LaRh2NiGa4 in #166, Vac_{Ga}⁰ defect (13-fold site), 32-atom supercell, elemental reference states | PBEsol (remark: doubtful) | ΔEf: 1.85 eV
Sc4Pt2PdCu in #166, Pd_{Pt}⁰ defect, 32-atom supercell, elemental reference states | PET-OMat-S (machine-learned potential) | ΔEf: 0.79 eV
Ga4N3As in #31, Vac_{Ga}⁰ defect (site 2 of 4), 32-atom supercell, elemental reference states | PET-MAD-S 1.6 (machine-learned potential) | ΔEf: 4.97 eV
Ga5Al3N4P4 in #160, Vac_{P}⁰ defect (next to 1 Al and 3 Ga), 48-atom supercell, elemental reference states | r2SCAN | ΔEf: 2.00 eV
RuCoCu2Al6 in P3m1, neutral Cu vacancy (next to 8 Al and 3 Ru), 40-atom cell, from the pure elements | PET-OMat-S (machine-learned potential) | ΔEf: 1.31 eV
ZrAuGe2 in #123, Vac_{Zr}⁰ defect, 32-atom supercell, elemental reference states | MACE-MPA-0 (machine-learned potential) | ΔEf: 2.18 eV
CaY2AlO in #123, Y_{Al}⁰ defect, 30-atom supercell, elemental reference states | HSE06 (remark: doubtful: it includes the strain energy of another functional's geometry) | ΔEf: 3.67 eV
ZnNbF6 in #149, F_{i}⁰ defect, 24-atom supercell, elemental reference states | r2SCAN | ΔEf: -3.85 eV
Mg2PdBi in P4/mmm, neutral Pd vacancy, 32-atom cell, from the pure elements | PET-MAD-S 1.6 (machine-learned potential) | ΔEf: 1.61 eV
SnSi3 in #156, Vac_{Sn}⁰ defect (site 2 of 3), 36-atom cell, Si-rich growth conditions | SOGGA11 (remark: doubtful: it includes the strain energy of another functional's geometry) | ΔEf: 2.40 eV
LaY2Cu2Al7 in #12, La_{Y}⁰ defect, 36-atom supercell, elemental reference states | r2SCAN+SOC (remark: doubtful: it includes the strain energy of another functional's geometry) | ΔEf: 0.42 eV
Zr2Mo2C3 in #160, Vac_{Mo}⁰ defect (3-fold site), 28-atom supercell, elemental reference states | r2SCAN+D3(BJ)-ATM | ΔEf: 2.69 eV